DFT results

α-cristobalite SiO$_{2}$(101) at a single-silanol coverage of 4.9 groups/nm², etch step (*O)3SiF + HF(g) + iPrOH(g) → (*O)2SiF2 + *OH + CH3(CH(CH3)(OH))(g) (HF breaking the Si-O back bond, with iPrOH as the proton's relay), in-plane cell area of 1.63 nm² / RPBE//r2SCAN+rVV10 (remark: not checked against measurements; a better way to the gas may need less) / desorption energy of the gas-phase product 0.06 eV